First-principles data

trigonal CuInS$_{2}$ (copper indium sulfide) (P3m1) / r2SCAN meta-GGA / ρλ along the worst axis 335 ×10⁻¹⁶ Ω m²